Relaxed structures from a DFT study of Ti on B's site in BAs (F-43m)

They can include metastable forms and reference structures, such as a clean host or a free molecule. Learned potentials proposed many of the starting structures, and made any amorphous part.

A periodic cell (As128B127Ti, charge -1, net moment 2 μB), relaxed in r2SCAN:
256
Lattice="-9.5691 9.5691 9.5691 9.5691 -9.5691 9.5691 9.5691 9.5691 -9.5691" pbc="T T T"
As 8.376 8.377 -8.372
B 9.569 7.177 -7.177
B 7.176 9.57 -7.177
B 4.787 4.788 -4.78
B 7.178 7.179 -4.785
As 3.591 3.592 -3.581
As 10.763 5.938 -3.63
As 5.983 5.984 -3.584
As 8.374 8.375 -3.59
As 5.937 10.764 -3.63
B 4.787 2.391 -2.387
B 9.569 2.392 -2.391
B 2.39 4.788 -2.387
B 7.178 4.783 -2.389
B 11.967 4.774 -2.398
B 9.58 7.119 -2.45
B 4.782 7.179 -2.389
B 2.391 9.57 -2.392
B 7.118 9.581 -2.45
B 4.773 11.968 -2.398
As 3.586 1.195 -1.195
As 8.376 1.196 -1.192
As 13.155 1.195 -1.194
As 1.194 3.587 -1.195
As 5.977 3.586 -1.193
As 10.766 3.588 -1.197
As 3.585 5.978 -1.193
As 8.374 5.978 -1.194
As 1.195 8.377 -1.192
As 5.977 8.375 -1.194
As 3.586 10.767 -1.197
As 1.194 13.156 -1.194
B -0.001 0 0
B 4.783 0 0.001
B 9.568 0 0.001
B 14.353 0 0
B 2.382 2.383 0.001
B 7.176 2.392 0.001
B 11.96 2.392 0
B -0.001 4.785 0
B 4.755 4.756 0.004
B 9.568 4.782 0
B 7.118 7.119 0.013
B 2.391 7.177 0.001
B -0.001 9.569 0
B 4.781 9.569 0
B 2.391 11.961 0
B -0.001 14.354 0
As 3.586 -1.195 1.196
As 13.155 -1.195 1.195
As 1.191 1.192 1.197
As 5.981 1.195 1.195
As 10.76 1.196 1.193
As 15.55 1.195 1.196
As -1.196 3.587 1.196
As 3.571 3.572 1.196
As 8.37 3.588 1.198
As 13.159 3.586 1.194
As 5.937 5.938 1.195
As 1.194 5.982 1.195
As 10.762 5.978 1.195
As 3.586 8.372 1.198
As 1.195 10.761 1.193
As 5.977 10.763 1.195
As -1.197 13.156 1.195
As 3.585 13.16 1.194
As 1.194 15.551 1.196
As 8.204 8.205 1.364
B 9.569 -2.392 2.392
B 14.356 -2.388 2.392
B 2.391 -0.001 2.392
B 7.185 -0.001 2.383
B 11.951 0.001 2.383
B -0.002 2.392 2.392
B 4.78 2.388 2.392
B 9.567 2.392 2.392
B 14.349 2.391 2.388
B 2.387 4.781 2.392
B 7.169 4.774 2.399
B 11.958 4.783 2.39
B -0.002 7.186 2.383
B 4.773 7.171 2.399
B -2.393 9.57 2.392
B 2.391 9.568 2.392
B 0 11.952 2.383
B 4.782 11.959 2.39
B -2.389 14.357 2.392
B 2.39 14.35 2.388
B 9.556 7.119 2.451
B 7.118 9.557 2.451
As 8.374 -3.586 3.591
As 13.16 -3.581 3.593
As 1.196 -1.198 3.588
As 5.996 -1.196 3.573
As 10.763 -1.195 3.588
As 15.546 -1.194 3.586
As -1.199 1.198 3.588
As 3.59 1.194 3.586
As 8.373 1.195 3.588
As 13.14 1.196 3.573
As 1.193 3.591 3.586
As 5.975 3.581 3.593
As 10.762 3.586 3.591
As 8.373 5.938 3.631
As -1.197 5.997 3.573
As 3.58 5.977 3.593
As -3.587 8.375 3.591
As 1.194 8.374 3.588
As 5.937 8.374 3.631
As -1.197 10.764 3.588
As 3.585 10.763 3.591
As 1.194 13.141 3.573
As -3.582 13.162 3.593
As -1.195 15.547 3.586
B 9.572 -4.756 4.813
B 2.397 -2.399 4.775
B 7.18 -2.391 4.782
B 11.959 -2.388 4.788
B -0.001 0 4.782
B 4.812 -0.004 4.757
B 9.568 0 4.785
B 14.324 0.004 4.757
B -2.4 2.399 4.775
B 2.388 2.39 4.784
B 7.177 2.388 4.788
B 11.956 2.391 4.782
B -0.005 4.813 4.757
B 4.78 4.781 4.789
B 9.564 4.756 4.813
B -2.392 7.181 4.782
B 2.387 7.178 4.788
B 7.169 7.171 4.795
B -4.757 9.573 4.813
B -0.001 9.569 4.785
B 4.755 9.565 4.813
B -2.389 11.96 4.788
B 2.39 11.957 4.782
B 0.003 14.325 4.757
As 3.63 -1.195 5.939
As -1.196 3.631 5.939
As 8.374 -5.978 5.984
As 5.987 -3.592 5.977
As 10.763 -3.572 5.997
As 8.373 -1.195 5.982
As 13.154 -1.194 5.979
As 1.193 1.194 5.979
As 5.982 1.194 5.979
As 10.763 1.195 5.982
As 3.584 3.585 5.985
As 8.372 3.572 5.997
As 13.149 3.592 5.977
As -3.594 5.988 5.977
As 1.193 5.983 5.979
As 5.975 5.977 5.988
As 10.762 5.978 5.984
As -5.979 8.375 5.984
As -1.196 8.374 5.982
As 3.571 8.374 5.997
As 8.37 8.372 5.982
As -3.573 10.765 5.997
As 1.194 10.765 5.982
As 5.977 10.763 5.984
As -1.195 13.155 5.979
As 3.591 13.15 5.977
B 2.449 -0.012 7.119
B -0.013 2.45 7.119
B 9.569 -7.177 7.178
B 7.18 -4.788 7.178
B 4.794 -2.399 7.171
B 9.569 -2.383 7.187
B 7.176 -0.001 7.178
B 4.785 2.39 7.18
B 9.567 2.383 7.187
B -2.4 4.795 7.171
B 2.388 4.786 7.18
B 7.177 4.781 7.182
B 11.956 4.788 7.178
B -4.789 7.181 7.178
B -0.002 7.177 7.178
B 4.78 7.178 7.182
B 9.567 7.177 7.178
B -7.178 9.57 7.178
B -2.384 9.57 7.187
B 2.382 9.568 7.187
B 7.176 9.568 7.178
B 4.787 11.957 7.178
As 1.363 -1.364 8.206
As -1.365 1.364 8.206
As 5.996 -5.997 8.374
As 3.63 -3.631 8.375
As 8.373 -3.587 8.375
As 5.98 -1.198 8.372
As 3.59 1.194 8.375
As 8.372 1.192 8.378
As -3.632 3.631 8.375
As 1.193 3.591 8.375
As 5.982 3.591 8.376
As -5.998 5.997 8.374
As -1.199 5.982 8.372
As 3.59 5.983 8.376
As 8.373 5.982 8.374
As -3.588 8.374 8.375
As 1.191 8.373 8.378
As 5.981 8.374 8.374
B 7.185 -7.186 9.569
B 4.812 -4.813 9.566
B 2.449 -2.45 9.557
B 7.176 -2.392 9.569
Ti -0.001 0 9.57
B 4.786 0 9.57
B 7.176 2.392 9.57
B -2.452 2.45 9.557
B 2.449 2.45 9.582
B -4.814 4.813 9.566
B -0.001 4.787 9.57
B 4.812 4.813 9.573
B -7.188 7.186 9.569
B -2.393 7.177 9.569
B 2.391 7.177 9.57
B 7.185 7.186 9.57
As 5.982 -3.591 10.763
As 3.59 -1.194 10.764
As 8.372 -1.192 10.762
As 5.98 1.198 10.767
As -1.195 3.591 10.764
As 3.63 3.631 10.765
As -3.592 5.983 10.763
As 1.196 5.982 10.767
As 5.996 5.997 10.765
As -1.193 8.373 10.762
As 1.363 1.364 10.934
B 7.177 -4.781 11.957
B 4.785 -2.39 11.959
B 2.449 0.012 12.02
B 4.794 2.399 11.968
B 0.011 2.45 12.02
B -2.391 4.786 11.959
B 2.397 4.795 11.968
B -4.782 7.178 11.957
As 5.976 -5.977 13.151
As 3.584 -3.585 13.155
As 1.193 -1.194 13.16
As -1.195 1.194 13.16
As 3.63 1.195 13.2
As -3.586 3.585 13.154
As 1.194 3.631 13.2
As -5.978 5.977 13.151
B 4.78 -4.781 14.35
B 2.388 -2.39 14.355
B -0.001 0 14.357
B -2.391 2.39 14.355
B 2.397 2.399 14.364
B -4.782 4.781 14.35
As 1.196 1.198 15.551
As 1.191 -1.192 17.943
As -1.193 1.192 17.943
